Calculated properties

1. Y3H2Te3 (R-3m): r2SCAN+rVV10 atomic volume 21.9 Å^3/atom